[r2SCAN meta-GGA] Rb8Na3InAl4F24 (space group Pm-3m): G = 22 GPa, elastic modulus = 57 GPa
[r2SCAN meta-GGA] rhombohedral Ti4Hg2InC3 (space group R3m): ΔE vs. competing phases = 38 meV atom⁻¹, total density of states (TDOS) at E_F = 0.35 per eV per atom
[r2SCAN meta-GGA] NiPd (space group R-3m), (0001) surface: surface energy γ = 1.18 J/m^2
[r2SCAN meta-GGA] cubic CsVN2 (space group Fd-3m): total magnetic moment per atom = 0.00 μ_B/atom
[r²SCANh] FrRb11(OCN)11(SCN) (space group P1): computed bandgap energy = 5.55 eV
[r2SCAN meta-GGA] orthorhombic LaPbGe (space group Cmcm): bulk elastic modulus = 58 GPa
[HSE06 hybrid DFT] monoclinic VSbO4 (space group C2/c): computed E_g^dir = 3.23 eV, computed band gap with SOC = 3.19 eV
[r2SCAN meta-GGA] NiPt3 (space group P63/mmc): computed bandgap energy = 0.00 eV